Simulation summary

* ZnCd₂BeS₄ (space group R3m): PET-OMat-S (machine-learned potential) G_VRH 22.94 GPa, Hill Young's modulus EH 61.21 GPa, C11 86.72 GPa, C12 44.16 GPa, C13 41.87 GPa, C33 133.5 GPa
* Ra2AsI (space group R-3m), (11-20) surface, 4.9 Å film: r2SCAN+D3(BJ)-ATM ionization potential 3.00 eV
* MgNi (space group P63/mmc), (10-10) surface, 12.9 Å film: MGGAC work function 4.01 eV
* Cs4RhO4 (space group C2/m): DFT-HSE06 V/N 25.1 Å³ per atom
* WMoBaO₆ (space group P312): DFT-r2SCAN E_f -2.50 eV/atom
* Hg₅CdTe₆ (space group P31m): DFT-r2SCAN D_calc 7.316 g/cm³, average nearest-neighbor distance 2.846 Å, unit-cell edge length a 8.040 Å, lattice parameter c 7.626 Å, average distance from Cd to its 4 nearest neighbors 2.844 Å, average distance from Hg to its 4 nearest neighbors 2.849 Å
* Rh₆Mg₂C(111) slab (space group Fm3̄m), 9.0 Å thick: DFT-HSE06 computed band-gap energy 0.00 eV
* Mo₂W₅Nb (space group I4/mmm), Ti_Nb, 1 out of 4: DFT-HSE06 D(E) averaged from about 0.4 eV below to about 0.4 eV above EF 0.341 states/eV per atom
* TaNiGe (space group Pnma), (010) surface, 7.5 Å film: DFT-PBEsol γ_surf 2.57 J/m^2
* AlAg₄CuCo₂ (space group P4mm): MACE-MPA-0 (machine-learned potential) V/N 14.9 Å³ per atom
* Cu₂Ca₂Sr (space group P4/mbm), Na_Sr, 1 out of 6: DFT-PBEsol ΔE_sub 0.18 eV
* TiNb3C2N2 (space group R3m), O substituting for C (next to 3 Nb and 3 Ti), 1 in 8: DFT-HSE06 ΔE_sub -2.58 eV